Simulation summary

| compound | space group | theory | average volume per atom [Å³ per atom] |
|---|---|---|---|
| V2AgAl | P4/nmm | DFT-r2SCAN | 15.1 |
| Li3Fe2O5 | Cm | r2SCAN+U | 8.6 |